Task: estimate the LC-ωPBE-D3(BJ)/SMD//B3LYP-D4 result for Si-O bond cleavage in Si(CF3)(OH)2-OSiH3 by OH⁻ in water (cluster model of a low-k film or silane monolayer) (3 additional explicit H₂O, etchant at 1 mol L⁻¹, alternative pathway (associative) rather than the lowest found) (remark: this method missed its lab check).
Answer: Gibbs energy barrier at 25 °C (largest rise from the reactants or any minimum reached first) 50.5 kJ/mol

Task: estimate the DLPNO-CCSD(T)/CBS//B3LYP-D4 plus ωB97M-V/SMD solvation result for the aqueous cleavage of the Si-F bond of Si(SiH3)3-F (a cluster model of silicon after a halogen's etch) by HO2⁻ (keeping its O-O bond) (3 further explicit waters, etchant at 1 mol/L, associative path) (remark: this method missed its lab check; another of the molecules may react from a side branch more easily).
Answer: Gibbs energy barrier at 25 °C (largest rise from the reactants or any minimum reached first) 40.2 kJ/mol

Task: estimate the ωB97M-V/SMD//B3LYP-D4 result for the reaction of HCl with GaCl2(H2O)–SbH2 (model compound for GaSb) that cleaves the Ga–Sb linkage in aqueous solution (3 further explicit waters, etchant at 1 mol/L, its parts already together, a second alternative to the lowest path found, a path on which the metal first binds the new group) (remark: this method missed its lab check; the vibrations don't confirm a saddle; the metal has fewer neighbors than in many solids, so may react far more easily than its film; the metal may hold too few waters; ωB97M-V's barriers on metals are below measured ones).
Answer: Gibbs energy barrier at 25 °C (largest rise from the reactants or any minimum reached first) 73.8 kJ/mol

Q: What does r²SCAN-D4/SMD//B3LYP-D4 give for the aqueous cleavage of the Cd-Se bond of Cd(OH)(H2O)2-SeH (a cluster model of CdSe) by HF (3 further explicit waters, etchant at 1 mol/L, a path on which the metal first binds the new group) (remark: this method missed its lab check; the metal has fewer neighbors than in many solids, so may react far more easily than its film; the metal may hold too few waters; ωB97M-V's barriers on metals are below measured ones)?
A: The Gibbs energy barrier at 25 °C (largest rise from the reactants or any minimum reached first) is 62.4 kJ/mol and the log10 of the Eyring rate per bond in s⁻¹ (25 °C, 1 mol/L of etchant) is 1.9.